Simulation summary

* Ga4PSb3 (P-43m): DFT-r2SCAN shear modulus (Hill average) 38.19 GPa, Young's modulus (Hill average) 94.44 GPa, elastic constant C11 96.64 GPa, elastic constant C12 41.31 GPa, elastic constant C44 47.39 GPa, Poisson's ratio (Hill average) 0.237
* Ni2In3Sn (Pn-3m): SevenNet-l3i5 (machine-learned potential) shear modulus (Hill average) 23.28 GPa, Young's modulus (Hill average) 63.54 GPa, highest zone-centre vibration of the computed cell 154.9 cm⁻¹, energy of mixing from NiSn2 and NiIn2 in the Fm-3m structure -36.02 meV/atom, Poisson's ratio (Hill average) 0.365, longitudinal speed of sound in a polycrystal 3.703 km/s
* Hf3ZrTi4Ge4 (Amm2): PET-OMat-S (machine-learned potential) shear modulus (Hill average) 67.31 GPa, Young's modulus (Hill average) 171.8 GPa, highest zone-centre vibration of the computed cell 311.6 cm⁻¹, energy of mixing from HfTiGe and ZrTiGe in the I4/mmm structure 0.706 meV/atom, Poisson's ratio (Hill average) 0.276, longitudinal speed of sound in a polycrystal 5.028 km/s
* Ni$_4$PtPdCo$_8$ (Pm): PET-OMat-S (machine-learned potential) shear modulus (Hill average) 96.30 GPa, Young's modulus (Hill average) 244.7 GPa, highest zone-centre vibration of the computed cell 312.8 cm⁻¹, energy of mixing from Co4PtNi2 and Co4PdNi2 in the R3m structure -1.274 meV/atom, Poisson's ratio (Hill average) 0.271, longitudinal speed of sound in a polycrystal 5.471 km/s
* Cu$_2$CaP$_2$ (P4/nmm): MACE-MPA-0 (machine-learned potential) shear modulus (Hill average) 24.81 GPa, Young's modulus (Hill average) 67.76 GPa, elastic constant C11 128.7 GPa, elastic constant C12 54.27 GPa, elastic constant C13 64.84 GPa, elastic constant C33 131.7 GPa
* Ta$_2$Na$_2$SeS$_3$ (P3m1): PET-OMAD-S (machine-learned potential) shear modulus (Hill average) 47.55 GPa, Young's modulus (Hill average) 118.2 GPa, elastic constant C11 160.6 GPa, elastic constant C12 56.85 GPa, elastic constant C13 34.30 GPa, elastic constant C33 128.2 GPa
* Rb3Te2Se (P3): SevenNet-0+D3(BJ) (machine-learned potential) (remark: doubtful: it relaxed to a cell whose proportions differ from the given one's by over 8%) shear modulus (Hill average) 9.73 GPa, Young's modulus (Hill average) 25.08 GPa, highest zone-centre vibration of the computed cell 135.0 cm⁻¹, energy of mixing from RbSe and RbTe in the P-62m structure -3.212 meV/atom, Poisson's ratio (Hill average) 0.289, longitudinal speed of sound in a polycrystal 2.889 km/s
* ZnAgPS$_4$ (I$\bar{4}$): SevenNet-l3i5 (machine-learned potential) shear modulus (Hill average) 12.57 GPa, Young's modulus (Hill average) 33.82 GPa, elastic constant C11 49.70 GPa, elastic constant C12 23.82 GPa, elastic constant C13 33.29 GPa, elastic constant C33 49.27 GPa
* Ga$_4$InAs$_4$Sb (Imm2): PET-OMAD-S (machine-learned potential) shear modulus (Hill average) 31.19 GPa, Young's modulus (Hill average) 79.23 GPa, Poisson's ratio (Hill average) 0.270, Vickers hardness (empirical estimate) 4.710 GPa, longitudinal speed of sound in a polycrystal 4.268 km/s, transverse speed of sound in a polycrystal 2.396 km/s
* Ag$_2$CuY$_3$ (P4/mmm): DFT-r2SCAN shear modulus (Hill average) 33.08 GPa, Young's modulus (Hill average) 86.21 GPa, elastic constant C11 114.5 GPa, elastic constant C12 48.13 GPa, elastic constant C13 55.57 GPa, elastic constant C33 108.9 GPa
* TaSiP (P4/nmm): PET-OMat-S (machine-learned potential) shear modulus (Hill average) 116.2 GPa, Young's modulus (Hill average) 285.4 GPa, elastic constant C11 292.1 GPa, elastic constant C12 126.1 GPa, elastic constant C13 86.27 GPa, elastic constant C33 402.5 GPa
* BiK$_2$Rb (P$\bar{6}$m2): PET-MAD-S 1.6 (machine-learned potential) shear modulus (Hill average) 6.88 GPa, Young's modulus (Hill average) 17.10 GPa, elastic constant C11 21.94 GPa, elastic constant C12 8.84 GPa, elastic constant C13 3.65 GPa, elastic constant C33 23.45 GPa
* IrK$_2$Br$_6$ (C2/m): SevenNet-0 (machine-learned potential) (remark: doubtful: the cell is unstable against strain in DFT) shear modulus (Hill average) 1.82 GPa, Young's modulus (Hill average) 5.11 GPa, Poisson's ratio (Hill average) 0.408, longitudinal speed of sound in a polycrystal 1.687 km/s, transverse speed of sound in a polycrystal 0.663 km/s, elastic Debye temperature 69.41 K
* TlYSSe (P6$_3$mc): SevenNet-0 (machine-learned potential) shear modulus (Hill average) 17.18 GPa, Young's modulus (Hill average) 45.07 GPa, elastic constant C11 68.02 GPa, elastic constant C12 27.38 GPa, elastic constant C13 26.41 GPa, elastic constant C33 63.12 GPa
* TiSi$_4$C$_5$ (Cm): SevenNet-l3i5+D3(BJ) (machine-learned potential) shear modulus (Hill average) 90.61 GPa, Young's modulus (Hill average) 235.9 GPa, Poisson's ratio (Hill average) 0.302
* Ni$_3$MnSe$_4$ (P$\bar{4}$3m): MACE-MPA-0 (machine-learned potential) shear modulus (Hill average) 18.92 GPa, Young's modulus (Hill average) 49.69 GPa, elastic constant C11 67.66 GPa, elastic constant C12 32.63 GPa, elastic constant C44 19.92 GPa, Poisson's ratio (Hill average) 0.313